rev-vdW-DF2 run on BCl adsorbed on Ir(111) (remark: this method missed its lab check) finished: formation energy (against BH3(g), HCl(g) and H2(g)) = -3.05 eV